Calculated properties

We ran RPBE//r2SCAN+rVV10 on the etch step (*NH)2(*O)SiF + HF(g) → (*NH)2SiF2 + *OH (HF breaking the Si-O back bond; NH in place of two of the site's O neighbours) on α-cristobalite SiO₂ cut along the (101) plane and hydroxylated to 4.9 Q³ Si–OH groups per nm² (1.63 nm² surface cell) (remark: r2SCAN+rVV10 missed its lab check on barriers) and found that its activation barrier (from the adsorbed state) is 1.96 eV, its transition-state energy (relative to the separated reactants) is 1.59 eV and its reverse barrier is 1.44 eV.
When the reaction O-H* + O-MoO2Cl* → (O)2MoO2* + HCl (later ligand exchange; following O-H* + MoO2Cl2 → O-MoO2Cl* + HCl; the grafted Mo is bonded to one O of the surface) on Si(100)-(2×1), with one OH and one H on each dimer, and every OH on the same side of the row (1.18 nm² cell) is calculated with rev-vdW-DF2//r2SCAN+rVV10 (remark: r2SCAN+rVV10 missed its lab check on barriers), the activation barrier is 0.85 eV and the reverse barrier (from the adsorbed products) is 0.35 eV.